Calculated properties

With ωB97M-V/SMD//B3LYP-D4, we obtain for the third transition state in the aqueous cleavage of the Si-Si bond of SiF3-SiH3 (a cluster model of silicon) by F⁻ with NH4⁺ (3 further explicit waters, etchant at 1 mol/L, its parts already together, associative path; at this point: Si-Si breaks) a Si-Si Wiberg bond order (bond to the leaving group) of 0.06, an intrinsic atomic orbital charge on the central Si of 2.06 e and an intrinsic atomic orbital charge on the leaving Si of -0.27 e.